Computed values

HSE06 on r²SCAN+rVV10 geometries run on vacant O site at the 180° domain wall lying in the (010) plane of the polar o-phase (Pca2₁) of HfO2, with the tetragonal pattern reversed and the polar layers in register, which is locally Pbca, at -2% biaxial strain across the polar axis, charge +2, defect at (0.25, 0.75, 0.25) of the non-polar parent's cell, 3-fold O site, one defect per 52 Å² of wall, wall moving with oxygen crossing the cation plane (remark: not checked against measurements; uncorrected for its images' field, which can attract the wall) finished: barrier to the wall stepping through the defect in the more favorable direction = 1.028 eV, ΔE‡ of the domain-wall step through the defect, harder direction = 1.123 eV, largest overall uphill energy for the domain wall to get past the defect, easier of the two directions = 1.185 eV, Ea for domain-wall motion past the defect (overall, hard direction) = 1.187 eV